First-principles data

Compound; Space group; Functional; Mean atomic volume [Å^3/atom]
tetragonal Mg2Ni2AgZn5 intermetallic; P4/mbm; r2SCAN meta-GGA; 14.8
rhombohedral Ba12Ag6Au intermetallic; R-3; r2SCAN meta-GGA; 46.9